First-principles data

- GdTe2 in No. 129, +2% [001] uniaxial strain: PBEsol lattice parameter a 4.370 Å, length of lattice vector c 9.024 Å, mass density 7.950 g/cm3, avg. NN distance r_NN 3.174 Å, shortest bond length from Gd to its first coordination sphere 3.216 Å, largest Gd–ligand distance in the first coordination shell 3.284 Å
- Ga6AlAs6Sb in No. 160: r2SCAN lattice parameter a 4.057 Å, length of lattice vector c 69.57 Å, mass density 5.107 g/cm3, avg. NN distance r_NN 2.464 Å, shortest bond length from Ga to its first coordination sphere 2.443 Å, largest Ga–ligand distance in the first coordination shell 2.644 Å